Within PBEsol, the (0 1 0) C54 titanium disilicide surface (6.1-Å-thick slab) is found to have an electronic density of states near the Fermi level (within about 0.2 eV) of 0.611 states/eV per atom.